{"compound": "Hf2ZrVO8", "space_group": "Pmm2", "method": "PBEsol", "V/N [Å3/atom]": 19.3}